Calculated properties

Crystal, Space group, Method, Magnetic moment [μB per atom]
MgZnI4, Pnma, r2SCAN+rVV10, 0.00